{"formula": "cubic In₅AgS₈", "xc": "HSE06", "calculated smallest direct gap [eV]": 1.01}